First-principles data

compound & space group & method & remark & highest zone-center phonon [cm-1] \\
\hline
Na2FrAsTe4 & I-42m & r2SCAN+D3(BJ) & without LO-TO splitting & 233 \\